We ran r2SCAN on r2SCAN+rVV10 geometries on adsorbed atomic Cl on adsorbate-free Ru (0001) facet (coverage 0.99 per nm²) and found that its work function with the adsorbate is 4.99 eV.

We ran r2SCAN on r2SCAN+rVV10 geometries on intact adsorbed iPrOH on clean NiSi(010) slab (Miller indices referred to the Pnma cell with b shortest) (coverage 0.89 per nm²) (remark: the thin slab distorts; the surface is metastable, as it has a lower form) and found that its work function with the adsorbate is 3.79 eV.

When adsorbed atomic N on bare RuAl (110) substrate (coverage 1.00 per nm²) is calculated with r2SCAN on r2SCAN+rVV10 geometries, the work function with the adsorbate is 4.87 eV.

When intact adsorbed trisilylamine on clean (001) face of TiSi2 in the C54 structure (coverage 0.64 per nm²) is calculated with r2SCAN on r2SCAN+rVV10 geometries (remark: the thin slab distorts; the surface is metastable, as it has a lower form; at best metastable, as a reacted form is lower; a bond of the surface opens), the work function with the adsorbate is 3.87 eV.

We ran r2SCAN on r2SCAN+rVV10 geometries on adsorbed atomic O on (111) face of TiN with a full O adlayer, one-third H-capped, occupying the positions of the missing next N layer (coverage 1.08 per nm²) (remark: an idealized termination; a bond of the surface opens) and found that its work function with the adsorbate is 3.68 eV.

We ran r2SCAN on r2SCAN+rVV10 geometries on the adsorbed product of the step CoCp(CO)2 → Co(C5H5)(CO)* + CO* on adsorbate-free Ir (111) facet (coverage 0.98 per nm²) (remark: the product may have lower forms) and found that its work function with the adsorbate is 4.84 eV.

When reacted HF (split into F (on Ta) and H (on Ta)) on clean, distorted cubic TaN(100) surface (coverage 0.65 per nm²) is calculated with r2SCAN on r2SCAN+rVV10 geometries (remark: the thin slab distorts; the surface is metastable, as it has a lower form; other products may be lower), the work function with the adsorbate is 3.76 eV.

When intact adsorbed W(CO)6 on (110) surface of molybdenum with a 2×1 superstructure of oxygen in threefold hollows at half-monolayer coverage (coverage 0.89 per nm²) is calculated with r2SCAN on r2SCAN+rVV10 geometries (remark: at best metastable, as a reacted form is lower), the work function with the adsorbate is 5.19 eV.

We ran r2SCAN on r2SCAN+rVV10 geometries on adsorbed atomic O on adsorbate-free Co (0001) facet (coverage 1.19 per nm²) and found that its work function with the adsorbate is 5.18 eV.

When reacted F2 (split into 2 × F (on Rh)) on adsorbate-free Rh (111) facet (coverage 1.01 per nm²) is calculated with r2SCAN on r2SCAN+rVV10 geometries (remark: other products may be lower), the work function with the adsorbate is 5.50 eV.

When intact adsorbed Mo(CO)6 on bare W(110) (coverage 0.88 per nm²) is calculated with r2SCAN on r2SCAN+rVV10 geometries (remark: at best metastable, as a reacted form is lower), the work function with the adsorbate is 4.89 eV.

When adsorbed atomic O on bare NiAl (110) substrate (coverage 1.08 per nm²) is calculated with r2SCAN on r2SCAN+rVV10 geometries, the work function with the adsorbate is 4.89 eV.